With HSE06, we obtain for cubic RhPt₃ (Pm3̄m, no. 221) (remark: without LO-TO splitting) a highest phonon wavenumber at q = 0 (without LO–TO splitting) of 210 1/cm.